DFT results

tetragonal cadmium gallate (#111) by MACE-MPA-0 (machine-learned potential) -> formation enthalpy -1.72 eV atom⁻¹ [observed: CdGa2O4 (Fd-3m): formation enthalpy -324.1 kcal/mol, or -2.008 eV/atom (298 K)]
tetragonal NbCo4Ti5 (#123) by r²SCAN (remark: doubtful: it includes the strain energy of another functional's geometry) -> formation enthalpy -0.31 eV atom⁻¹